amorphous HfO2 film surface with an areal OH density of 6.7/nm², reaction O-H* + Hf(NO3)4 → O-Hf(NO3)3* + HNO3 at a full inhibitor layer of aniline (bound by aniline + OH* → C6H6N* + H2O; 4.2 per nm²), 1.19 nm² cell / r2SCAN+rVV10 (remark: not checked against measurements; a surface atom is drawn up, over an unknown barrier; from a constrained structure, not a true saddle; one patch of a glass that a learned potential made; the top may be a constrained point on the way into the layer) / transition-state energy referenced to the reactants at infinite separation 1.39 eV / increase in TS energy caused by the inhibitor, relative to the uninhibited surface, each at its best site 2.96 eV
Ru(0001) with O adatoms occupying 25% of the hcp hollow sites in a (2×2) array, reaction Hf(OtBu)4 → Hf(OtBu)3* + OtBu* (Hf(OtBu)4 = tetrakis(tert-butoxo)hafnium), 1.76 nm² cell / rev-vdW-DF2//r2SCAN+rVV10 (remark: r2SCAN+rVV10 missed its lab check on barriers; the saddle covers only part of the step; the saddle may be that of another motion) / transition-state energy referenced to the reactants at infinite separation -1.17 eV